Q: What does r²SCAN give for the (0001) surface of Ni3Sn-type La3Al in P63/mmc (5.4 Å film)?
A: The nearest-neighbor distance averaged over all atoms is 3.165 angstrom, the film thickness measured between the outermost atomic centers is 2.719 angstrom and the minimum interatomic distance is 3.165 angstrom.